Compound  Symmetry  System  Method  Remark  Substitutional energy [eV]
In4Ga3P6As  R3m  B_Ga (site 1 of 3), 1 in 9  LDA  doubtful: it includes the strain energy of another functional's geometry  1.87
FeCo6Al5  C2/m  Hg_Al (site 3 of 3), 1 in 15  r²SCAN  doubtful  3.17
Hf2GeSb  R3m  Bi_Sb, 1 in 13  HSE06  -  0.75
Y2IrNi  Fm-3m  Ca_Y, 1 in 16  r²SCAN+rVV10+SOC  doubtful: it includes the strain energy of another functional's geometry  0.91
Hf4InN3  P63/mmc  O_N (site 2 of 2), 1 in 18  HSE06  -  -0.43
Sc3HfC2Sb2  P3m1  Ti substituting for Sc (site 2 of 3), 1 in 12  PET-OMat-S (machine-learned potential)  -  0.23
Pd3Se8  R-3  Ni_Pd, 1 in 9  PBEsol  doubtful: the cells may differ in a second way, such as a distortion that only some of them made, so their differences needn't come from the stated change  0.33
Ti2W4CN5  P3m1  B substituting for C, 1 in 4  HSE06  -  1.24
thortveitite (Sc2Si2O7)  C2/m  Na substituting for Sc, 1 in 6  r²SCAN  -  9.55
alpha-Li2O  -  H_O, 1 in 16  MACE-MPA-0 (machine-learned potential)  -  4.77
ordered Ta0.5Nb0.5WCo4  P3m1  Fe_Co (site 2 of 4), 1 in 24  PET-OMat-S (machine-learned potential)  -  -0.07
LaGaSbBi  P21  Ge_Bi, 1 in 8  r²SCAN  doubtful  0.52
PdGeS2Se  C2/m  O_S (2-fold site), 1 in 12  LDA  doubtful: it includes the strain energy of another functional's geometry  -1.72
SrCu2O2  I41/amd  Ag_Cu, 1 in 12  r²SCAN  -  0.59
MgScPt4Si2  Amm2  Au_Pt (site 2 of 2), 1 in 12  r²SCAN+SOC  doubtful: it includes the strain energy of another functional's geometry  0.90
BaSiP2O8  C2/m  Br_O (4-fold site), 1 in 24  SevenNet-0 (machine-learned potential)  -  3.97
Sr3SiO5  P4/ncc  Ge_O (4-fold site), 1 in 20  r²SCAN+D3(BJ)  -  8.70
β′-Mg9Si5  -  Ni_Si (site 2 of 3), 1 in 10  PBEsol  -  0.53
CoNiSi4  Pmmn  Al_Co, 1 in 4  PBEsol  -  3.96
NbS  P3m1  Re_Nb, 1 in 18  r²SCAN+SOC  doubtful: it includes the strain energy of another functional's geometry  3.15
TaW7  P-4m2  Zr_Ta, 1 in 4  r²SCAN+SOC  doubtful: it includes the strain energy of another functional's geometry  0.88
ZrSn3S5Se3  P3m1  Te_S (site 3 of 5), 1 in 15  optB86b-vdW  doubtful: it includes the strain energy of another functional's geometry  1.27
FeCo2PtNi4  Pmmm  Mn_Fe, 1 in 4  SevenNet-0 (machine-learned potential)  -  -0.13
B2 RuSi  -  Cu_Si, 1 in 16  r²SCAN+SOC  doubtful  0.83